Computed values

PET-OMAD-S (machine-learned potential) predicts that CdCs2Cl2Br2 [I4/mmm] has an E_form of -1.63 eV/atom.